According to DFT-r2SCAN, ordered La-for-W substitution (1 per 16 W sites) in W in Im$\bar{3}$m (uncharged W$_{15}$La ordered cell, symmetry Pm-3m) has an average cell edge a reduced to the host unit cell of 3.200 Å.